formula	case	method	remark	thermochemical threshold energy at 0 K [eV]
gas-phase ion-pair formation e⁻ + GeMe2(vinyl) → GeMe(vinyl)⁺ + CH3⁻ + e⁻	-	ωB97M-V//ωB97X-D3(BJ)	not checked against measurements	9.73
electron-induced heterolytic dissociation BH(NH3) → BH⁻ + NH3⁺ in the gas phase	-	B2GP-PLYP-D3(BJ)//ωB97X-D3(BJ)	not checked against measurements; a ground state's spin is unsure	10.56
gas-phase dissociative ionization e⁻ + SiH2(NCMe) → SiH(NCMe)⁺ + H + 2 e⁻	NCMe: acetonitrile	CCSD(T)//ωB97X-D3(BJ)	not checked against measurements	9.33
gas-phase dissociative ionization e⁻ + ZrF(NMe2)2 → Zr(NMe2)2⁺ + F + 2 e⁻	-	r²SCAN-D4//ωB97X-D3(BJ)	not checked against measurements	12.38
gas-phase dissociative electron attachment e⁻ + SiMe3(nPr) → SiMe2(nPr) + CH3⁻	-	PBE0-D3(BJ)//ωB97X-D3(BJ)	not checked against measurements	3.87
gas-phase dissociative ionization e⁻ + Et2S2 → CH3CH2SS⁺ + C2H5 + 2 e⁻	parent molecule: diethyl disulfide	ωB97M-V//ωB97X-D3(BJ)	not checked against measurements	10.89
electron-attachment-induced cleavage of vapor-phase CClI3 into neutral CI3 and the atomic chlorine anion	-	ωB97M-V//ωB97X-D3(BJ)	not checked against measurements	-0.74
gas-phase DEA reaction CH2Cl + e⁻ → CHCl⁻ + H	-	r²SCAN-D4//ωB97X-D3(BJ)	not checked against measurements	3.12
the gas-phase dissociative ionization e⁻ + SnF4(AsH3) → SnF3(AsH3)⁺ + F + 2 e⁻	-	r²SCAN-D4//ωB97X-D3(BJ)	not checked against measurements	12.41
the gas-phase dissociative electron attachment e⁻ + TaCl3(OH) → TaCl2(OH) + Cl⁻	-	CCSD(T)//ωB97X-D3(BJ)	not checked against measurements; a ground state's spin is unsure	0.66
the gas-phase dissociative ionization e⁻ + Al(O)H → AlO + H⁺ + 2 e⁻	-	ωB97M-V//ωB97X-D3(BJ)	not checked against measurements	16.56
the gas-phase dissociative ionization e⁻ + InF(NH2) → InF⁺ + NH2 + 2 e⁻	-	PBE0-D3(BJ)//ωB97X-D3(BJ)	not checked against measurements	10.74